Simulation summary

PBEsol run on BiAsSe2Te, isolated sheet finished: average nearest-neighbor distance = 2.732 Å, thickness t measured between outermost atomic centres = 7.045 Å, a-axis lattice constant = 4.012 Å, lattice parameter b = 7.026 Å, average distance from the As site to its 6 nearest neighbors = 2.823 Å
PBEsol run on Ge3Si3P4As2, isolated sheet, under an in-plane biaxial strain of +2% finished: average nearest-neighbor distance = 2.334 Å, thickness t measured between outermost atomic centres = 4.900 Å, min. Si–1NN distance = 2.271 Å, distance from Si to its farthest first-shell neighbor = 2.438 Å
PBE run on rhombohedral Ga5P2As2Sb [R3m, no. 160], -2.4% (10-10) biaxial strain, out-of-plane dimension fixed finished: average nearest-neighbor distance = 2.405 Å, min. Sb–1NN distance = 2.546 Å, distance from Sb to its farthest first-shell neighbor = 2.626 Å
r2SCAN run on RuIrO4 [Cmmm], -2.25% biaxial strain in the (100) plane, other dimensions held finished: average nearest-neighbor distance = 1.924 Å, min. Ru–1NN distance = 1.928 Å, distance from Ru to its farthest first-shell neighbor = 1.944 Å
PBEsol run on cubic W3SnC [Pm-3m, no. 221], cell parameters taken from Mn3SnC finished: average nearest-neighbor distance = 2.080 Å, average distance from the W site to its 2 nearest neighbors = 1.921 Å
r2SCAN run on WSSe, sheet, +0.8% biaxial strain in its plane finished: average nearest-neighbor distance = 2.461 Å, thickness t measured between outermost atomic centres = 3.205 Å, min. W–1NN distance = 2.424 Å, distance from W to its farthest first-shell neighbor = 2.534 Å
LDA run on β-HgS finished: average nearest-neighbor distance = 2.522 Å, a-axis lattice constant = 5.824 Å, average distance from the S site to its 4 nearest neighbors = 2.522 Å [measured: a = 5.852 Å (sphalerite, 298 K)]
PBE run on Ta4NbC5 [I4/mmm], +3.6% shear strain between [001] and [110] finished: average nearest-neighbor distance = 2.233 Å, min. Nb–1NN distance = 2.240 Å, distance from Nb to its farthest first-shell neighbor = 2.248 Å
r2SCAN run on rhombohedral CoNiTi2O6 [R3, no. 146], +3.6% uniaxial deformation along [0001], cell otherwise fixed (remark: not the ground state) finished: average nearest-neighbor distance = 1.911 Å, min. O–1NN distance = 1.869 Å, distance from O to its farthest first-shell neighbor = 2.193 Å
PBE+D3(BJ) run on InB3N2P2 [P21/m], on the lattice of GaB3N2P2 finished: average nearest-neighbor distance = 1.682 Å, average distance from the In site to its 3 nearest neighbors = 2.007 Å
PBEsol run on ZrS [P-6m2], on the lattice of TiS finished: average nearest-neighbor distance = 2.449 Å, average distance from the Zr site to its 6 nearest neighbors = 2.449 Å
PBE run on KNaH2Se2 [Pm], on the lattice of KNaH2S2 finished: average nearest-neighbor distance = 1.932 Å, average first-shell bond length around the Se site = 1.487 Å
PBEsol run on Pb2SSe [P4/mmm], +3% uniaxial strain along [001], other dimensions held finished: average nearest-neighbor distance = 3.003 Å, min. S–1NN distance = 3.003 Å, distance from S to its farthest first-shell neighbor = 3.091 Å
LDA run on Bi3Sb3SeS2Te6, isolated sheet, under an in-plane biaxial strain of -1.6% finished: average nearest-neighbor distance = 2.892 Å, thickness t measured between outermost atomic centres = 7.426 Å, min. Sb–1NN distance = 2.945 Å, distance from Sb to its farthest first-shell neighbor = 3.109 Å
PBEsol run on MgAgAs-type HoAuSn, +3% (001) biaxial strain, out-of-plane dimension fixed finished: average nearest-neighbor distance = 2.946 Å, min. Sn–1NN distance = 2.946 Å, distance from Sn to its farthest first-shell neighbor = 2.946 Å
PBEsol run on rhombohedral InGa3O6 [R3, no. 146], -2.4% (0001) biaxial strain, out-of-plane dimension fixed finished: average nearest-neighbor distance = 1.924 Å, min. O–1NN distance = 1.898 Å, distance from O to its farthest first-shell neighbor = 2.241 Å
PBEsol run on monoclinic Ga5AlSb6 [Cm, no. 8], +3.6% [010]/[100] shear strain finished: average nearest-neighbor distance = 2.643 Å, min. Al–1NN distance = 2.654 Å, distance from Al to its farthest first-shell neighbor = 2.669 Å
PBEsol run on tetragonal Ba2NbZrO6 [P4/mmm, no. 123], cell parameters taken from Pb2NbZrO6 finished: average nearest-neighbor distance = 2.200 Å, average distance from the Ba site to its 12 nearest neighbors = 2.893 Å
PBE run on SnO, isolated sheet, under an in-plane biaxial strain of -1% finished: average nearest-neighbor distance = 2.245 Å, thickness t measured between outermost atomic centres = 2.381 Å, min. O–1NN distance = 2.245 Å, distance from O to its farthest first-shell neighbor = 2.245 Å
PBE+D3(BJ) run on monoclinic MoReP2Cl2 [Cm, no. 8], -4.5% (100) biaxial strain, out-of-plane dimension fixed finished: average nearest-neighbor distance = 2.385 Å, min. Mo–1NN distance = 2.389 Å, distance from Mo to its farthest first-shell neighbor = 2.474 Å
PBE run on orthorhombic ZrAl2Sn [Pmm2, no. 25], uniaxial [100] strain of -2% (remark: doubtful: the differences between the cells may be largely numerical noise or rounding) finished: average nearest-neighbor distance = 2.970 Å, min. Al–1NN distance = 2.953 Å
PBEsol run on TlInSeTe [Ima2], +2% biaxial strain in the (010) plane, other dimensions held finished: average nearest-neighbor distance = 2.897 Å, min. Tl–1NN distance = 3.494 Å, distance from Tl to its farthest first-shell neighbor = 3.571 Å
r2SCAN run on Hg6SeTe5 [Cmmm], on the lattice of Cd6SeTe5 finished: average nearest-neighbor distance = 2.972 Å, average distance from the Hg site to its 6 nearest neighbors = 3.015 Å
r2SCAN run on Ag2Cu3InSn2 [Pm], +3% shear strain between [001] and [010] finished: average nearest-neighbor distance = 2.641 Å, min. In–1NN distance = 2.746 Å, distance from In to its farthest first-shell neighbor = 2.970 Å
r2SCAN+rVV10 run on monoclinic W3MoSe4Te4 [Pm, no. 6], +1.2% [001]/[010] shear strain finished: average nearest-neighbor distance = 2.611 Å, min. Te–1NN distance = 2.690 Å, distance from Te to its farthest first-shell neighbor = 2.819 Å
r2SCAN run on TaW4Nb3 [Cmmm], +2.25% shear strain between [001] and [010] finished: average nearest-neighbor distance = 2.751 Å, min. Ta–1NN distance = 2.795 Å, distance from Ta to its farthest first-shell neighbor = 3.368 Å
PBEsol run on orthorhombic TiMo [Cmmm, no. 65], +3.38% [100]/[010] shear strain finished: average nearest-neighbor distance = 2.640 Å, min. Mo–1NN distance = 2.640 Å, distance from Mo to its farthest first-shell neighbor = 3.141 Å
PBE run on NbTiSiGe [Pmmm], on the lattice of ZrTiSiGe finished: average nearest-neighbor distance = 2.717 Å, average distance from the Nb site to its 12 nearest neighbors = 2.919 Å
r2SCAN run on chalcopyrite ZnGeP2 [I-42d, no. 122], -3% (001) biaxial strain, out-of-plane dimension fixed finished: average nearest-neighbor distance = 2.295 Å, min. P–1NN distance = 2.292 Å, distance from P to its farthest first-shell neighbor = 2.304 Å
PBEsol run on L12 Pd3Sn [Pm-3m, no. 221], +1% uniaxial deformation along [111], cell otherwise fixed finished: average nearest-neighbor distance = 2.811 Å, min. Pd–1NN distance = 2.811 Å, distance from Pd to its farthest first-shell neighbor = 2.830 Å
PBEsol run on Ir2Pb2O7 pyrochlore, +2% (111) biaxial strain, out-of-plane dimension fixed finished: average nearest-neighbor distance = 2.068 Å, min. Pb–1NN distance = 2.243 Å, distance from Pb to its farthest first-shell neighbor = 2.256 Å
PBEsol run on Ga2AlN2As [P3m1], on the lattice of Ga2AlN2P finished: average nearest-neighbor distance = 1.995 Å, average distance from the As site to its 4 nearest neighbors = 2.317 Å